Li4ZrS3O in Cmc21 / SevenNet-l3i5 (machine-learned potential) (remark: without LO-TO splitting) / maximum zone-center phonon frequency (no LO-TO splitting) 651 1/cm
potassium nitrite (KNO₂) in Imm2, #44 / r²SCAN (remark: without LO-TO splitting) / maximum zone-center phonon frequency (no LO-TO splitting) 1358 1/cm
Al₅Co₄Au in Cm, #8 / EAM (force field) (remark: doubtful: it relaxed to a cell whose proportions differ from the given one's by over 8%; without LO-TO splitting) / maximum zone-center phonon frequency (no LO-TO splitting) 332 1/cm
NiRu in P4/mmm, #123, in the RuIr lattice / GGA-PBE (remark: without LO-TO splitting) / maximum zone-center phonon frequency (no LO-TO splitting) 137 1/cm
CsCl-type RhTi / PET-OMat-S (machine-learned potential) (remark: without LO-TO splitting) / maximum zone-center phonon frequency (no LO-TO splitting) 188 1/cm
Al₂Pt₃Ti in P3̄m1, #164 / EAM (force field) (remark: without LO-TO splitting) / maximum zone-center phonon frequency (no LO-TO splitting) 231 1/cm
ZrHfSe₄ in P4̄m2, #115 / GGA-PBE (remark: without LO-TO splitting) / maximum zone-center phonon frequency (no LO-TO splitting) 226 1/cm
InNa in Fd3̄m, #227 / PBE+D3(BJ) (remark: without LO-TO splitting) / maximum zone-center phonon frequency (no LO-TO splitting) 182 1/cm
Sn₃S₂Se in I4/mmm, #139 / PET-OMat-S (machine-learned potential) (remark: without LO-TO splitting) / maximum zone-center phonon frequency (no LO-TO splitting) 161 1/cm
HgCdSTe in Pmm2, #25 / PBE+D4 (remark: without LO-TO splitting) / maximum zone-center phonon frequency (no LO-TO splitting) 243 1/cm
boron nitride (BN), two-dimensional crystal, +2% in-plane biaxial strain / r²SCAN (remark: without LO-TO splitting) / maximum zone-center phonon frequency (no LO-TO splitting) 1254 1/cm
CuAl in P6̄m2, #187, +0.8% isotropic strain within the (0001) plane / EAM (force field) (remark: doubtful: it relaxed to a cell whose proportions differ from the given one's by over 8%; without LO-TO splitting) / maximum zone-center phonon frequency (no LO-TO splitting) 288 1/cm